Q: What does BEEF-vdW give for a neutral Zn monovacancy (VZn) (site 1 of 4) in Zn6S5Te in R3 (calculated in a cell of 24 atoms) (remark: doubtful: the moment doesn't fit the electron count, so bands are partly filled on this k-mesh)?
A: The theoretical largest eigenvalue gap in the neighborhood of the Fermi level is 1.691 eV and the theoretical E_LUMO − E_HOMO is 0.000 eV.

Task: estimate the SOGGA result for RhPtAl2 in P4/mmm (remark: doubtful: the cell and its end members may not have kept one structure).
Answer: ΔE_mix vs. Pm-3m RhAl and Pm-3m PtAl -9.969 meV/atom

Task: estimate the OFR2 result for neutral O at an interstitial site (O_i) in SrAg4Ge2 in P2/m (calculated in a cell of 28 atoms).
Answer: mean density of states in a window of roughly ±0.4 eV centred on E_F 0.337 states/eV per atom

Task: estimate the GGA-PBEsol result for Pb4SnSe5 in Immm.
Answer: Hill-averaged shear modulus G_H 29.86 GPa, Hill-averaged Young's modulus 75.63 GPa, isotropic Poisson ratio (VRH) 0.266, polycrystalline longitudinal sound velocity 3.431 km s⁻¹, isotropic aggregate V_S 1.936 km s⁻¹ and Debye characteristic temperature from elastic data 211.2 K